Computed values

With HISS, we obtain for a substitutional Cd impurity at the Zr site (Cd_Zr) in m-ZrO2 (total magnetic moment 1 μB for q = -1 and 0 μB for q = -2) (remark: one charge is never the lowest (negative U); such values missed their lab check) an emission width at 0 K (electron capture at charge -1) of 0.61 eV.
With rev-vdW-DF2//r2SCAN+rVV10, we obtain for the reaction La-O-H* + AlMe3 → La-O-AlMe2* + CH4 (next cycle's ligand exchange; following O-H* + LaCp3 → O-La(C5H5)2* + CpH and then O-La(C5H5)2* + H2O → O-La(C5H5)(OH)* + CpH and then O-La(C5H5)(OH)* + H2O → O-La(OH)2* + CpH; the grafted La is bonded to two O and two OH of the surface) on α-cristobalite SiO2(101) surface with 4.9 single silanol groups/nm² (cell area 1.63 nm²) (remark: not checked against measurements; the starting surface has a lower form) an adsorption energy before reaction (negative if bound) of -1.77 eV, a reaction energy (from the separated reactants to the separated products) of -1.82 eV, a reaction energy (from the separated reactants to the separated products, at the best site found) of -1.98 eV, a reaction energy (from the separated reactants to the adsorbed products, before desorption) of -1.91 eV and a desorption energy of the gaseous product of 0.09 eV.
Calculations on the homogeneous gas reaction in which RhF6 and Zn(C2H5)2 swap ligands to yield Rh(C2H5)F5 and Zn(C2H5)F with PBE0-D3(BJ)//ωB97X-D3(BJ) (remark: not checked against measurements) yield a transition-state enthalpy at 298 K (relative to the separated reactants, quartet path, step 1 of 2) of -315.6 kJ/mol.
With ωB97X-D3(BJ), we obtain for gaseous MgPhCl (name: chloro(phenyl)magnesium) a zero-point energy of 2.509 eV.
Calculations on trisilylamine adsorbed on GaN(0001), with OH on three in four of the top Ga atoms and H2O on the rest (adsorbed without dissociation, 0.95/nm²) with rev-vdW-DF2//r2SCAN+rVV10 (remark: not checked against measurements; the slab has an unscreened polarization field; the surface is metastable, as it has a lower form) yield an adsorption energy (negative if bound) of -0.43 eV.
Calculations on Nb on Si's site in CoSi2 (Fm-3m) (rich limits set by the pure elements or spontaneous vacancies, ignoring other compounds) with PBEsol on r2SCAN geometries (remark: not checked against measurements) yield a solution energy (Co-rich, Nb from bulk Nb) of -0.12 eV and a solution energy (Si-rich, Nb from bulk Nb) of 0.75 eV.
Calculations on a Cu atom (in C5H7CuO2; bonded to 2 O, and to 2 Si of the surface) of the adsorbed product of the step Si-H* + Cu(acac)2 → Si-Cu(acac)* + Hacac on Si(100)-(2×1):H with H–Si–Si–H dimers (surface concentration Γ = 0.85 nm⁻²) with r2SCAN ΔSCF on r2SCAN+rVV10 geometries (remark: its lab check passed, but had no case like this; its calibration, in a metal, may not carry over; the product may have lower forms; less sure for a transition metal in a compound) yield a core-level Cu 2p3/2 binding energy (from the vacuum level of the adsorbate-free surface, calibrated to one measured line) of 937.45 eV.
With HSE06, we obtain for a substitutional W impurity at the Hf site (W_Hf) in m-HfO2 (remark: a charge may not be stable; a further charge may be stable) a lowest stable charge of -4 e.
Calculations on a gain peak (mostly the antisymmetric deformation of CH3 bonded to Si) in the infrared difference spectrum (after less before, reacting groups only, field normal to the surface, 20 cm-1 line width) of the step Ge-H* + SiMe3(NMe2) → Ge-SiMe3* + HNMe2 on Ge(111):H with one H on every atop site (1.2 nm² surface cell) with r2SCAN+rVV10 (remark: the product may have lower forms) yield a harmonic wavenumber of 1451 cm-1.
Calculations on Ge (Fd-3m) doped with 1.56 at.% substitutional Mg (6.8×10²⁰ cm⁻³) (periodically repeated neutral impurity with -43m point symmetry, at the pure host's r2SCAN lattice constants) with r2SCAN (remark: not checked against measurements) yield a mean nearest-neighbor distance of Mg of 2.535 Å, a displacement of Mg from the lattice site of 0.00 Å and a mean nearest-neighbor distance of the replaced atom in the undoped host of 2.458 Å.
Calculations on the recoil ejection of AlF from the surface of F-modified Al(111) (3.6 F nm⁻² added to the bare surface) (outward normal recoil on the AlF moiety as a whole, bridging ligands shared with neighbours included, surface coordination 8 Al-Al/1 F-Al, Al 3.72 Å down from the highest atom, 0.83 nm² surface cell, 0 K, 4.942 eV, one trajectory) with r2SCAN molecular dynamics yield a magnetic moment within the AlF's atomic spheres (at 13.07 fs) of 0.00 μB, a magnetic moment within the AlF's atomic spheres (at 23.79 fs) of 0.00 μB, a magnetic moment within the AlF's atomic spheres (at 39.96 fs) of 0.00 μB, a magnetic moment within the AlF's atomic spheres (at 57.89 fs) of 0.00 μB, a magnetic moment within the AlF's atomic spheres (at 84.41 fs) of 0.00 μB and a magnetic moment within the AlF's atomic spheres (at 113.47 fs) of 0.00 μB.
With rev-vdW-DF2, we obtain for an ordered monolayer of the sulfonic acid C4H10O3S (R-SO3H → RSO3* + H*, R = butyl, H* on a surface anion) on uncoated AlN(10-10) substrate (molecular coverage 3.24 nm⁻², 1 per periodic cell) (remark: this kind of calculation missed its lab check; such changes were mostly too negative) a change in work function on coating (the step in the vacuum level, with no band bending) of -0.71 eV.